Cu₃Si₂ [R-3m, no. 166], [0001]–[1-100] shear strain: +3.38%; TM; DOS within ~0.2 eV of E_F 0.269 states/eV per atom
AlB2-type ZrB2 [P6/mmm], -0.8% uniaxial strain along [1-100]; LAK; DOS within ~0.2 eV of E_F 0.097 states/eV per atom; strain energy 1.198 meV atom⁻¹; uniaxial stress σ (positive in tension) -4.501 GPa
Mo4MgGeC2 [P-6m2]; r²SCAN+SOC; DOS within ~0.2 eV of E_F 0.473 states/eV per atom
Al₃BaMg [I-4m2, no. 119]; optB88-vdW; DOS within ~0.2 eV of E_F 0.360 states/eV per atom; G_H 33.74 GPa; Hill Young's modulus E_H 80.75 GPa; elastic stiffness constant C11 77.13 GPa; elastic stiffness constant C12 24.01 GPa; elastic stiffness constant C13 28.69 GPa
CuInSn [F-43m, no. 216]; BLYP; DOS within ~0.2 eV of E_F 0.368 states/eV per atom; average electron speed at the Fermi level 12.03 10⁵ m/s
Ge₃SiTa₂ [Cm, no. 8], in the unit cell of Mo₂SiGe₃; HSE06; DOS within ~0.2 eV of E_F 0.214 states/eV per atom
Cd₃Zr₂ [P4/nmm, no. 129]; LDA (remark: doubtful); DOS within ~0.2 eV of E_F 0.711 states/eV per atom
Al₃CoSc₃Si₂ [P-62m, no. 189]; GAM; DOS within ~0.2 eV of E_F 0.424 states/eV per atom
NiScZn₄ [P-6m2, no. 187]; SCAN; DOS within ~0.2 eV of E_F 0.475 states/eV per atom
Heusler Co₂MnSb, under 1.5 GPa pressure; PBEsol; DOS within ~0.2 eV of E_F 0.783 states/eV per atom; average electron speed at the Fermi level 2.614 10⁵ m/s; spin polarisation near the Fermi level -44.63 %; maximum local spin moment 3.394 Bohr magnetons
Cu₃Ge [Pm-3m, no. 221]; LDA (VWN); DOS within ~0.2 eV of E_F 0.316 states/eV per atom; average electron speed at the Fermi level 9.776 10⁵ m/s
CuSc₄Zr [P4/mmm, no. 123]; LDA; DOS within ~0.2 eV of E_F 1.262 states/eV per atom
ZrInSb2 [Amm2]; r2SCAN; DOS within ~0.2 eV of E_F 0.289 states/eV per atom; average electron speed at the Fermi level 7.476 10⁵ m/s; isotropically averaged Drude plasma energy 4.500 eV; orientationally averaged ρλ figure of merit 21.82 10⁻¹⁶ Ω m²
TaRuN [P4/nmm]; r2SCAN; DOS within ~0.2 eV of E_F 0.554 states/eV per atom; isotropically averaged Drude plasma energy 4.994 eV; ab-plane unscreened plasma frequency 5.966 eV; bare c-axis plasma frequency ω_p,c 1.905 eV; orientationally averaged ρλ figure of merit 11.32 10⁻¹⁶ Ω m²; ρλ figure of merit for basal-plane transport 8.251 10⁻¹⁶ Ω m²
YPd2Ge2 [I4/mmm]; vdW-DF3-opt1; DOS within ~0.2 eV of E_F 0.520 states/eV per atom
PtRu [P4/mmm, no. 123], [100]–[001] shear strain: +4.5%; HSE06; DOS within ~0.2 eV of E_F 1.055 states/eV per atom; average electron speed at the Fermi level 5.879 10⁵ m/s; strain energy 19.70 meV atom⁻¹; shearing stress 9.988 GPa